Compound  Case  Functional  Remark  Result
bare amorphous InGaZnO4  surface Ga atom (bonded to 4 O, and to N of the adsorbate; 2.0 Å below the adsorbate-free surface's top heavy atom) beside intact adsorbed Zr(NMe2)4, coverage 0.86 per nm²  r2SCAN ΔSCF on r2SCAN+rVV10 geometries  its lab check passed, but had no case like this; one small patch, and a learned potential made the glass; partly dissociated, with a bond stretched by over 18%; its calibration, in a metal, may not carry over  E_B(Ga 2p3/2) (adsorbate-free surface E_vac = 0, calibrated to one experimental line) 1123.02 eV
adsorbed N2 on β-Si3N4(0001) with surface densities of 6.0 nm⁻² OH and 6.0 nm⁻² NH  coverage 0.67 per nm², intact  r2SCAN+rVV10  not checked against measurements; the surface is metastable, as it has a lower form  E_slab+ads − E_slab − E_ads,free -0.16 eV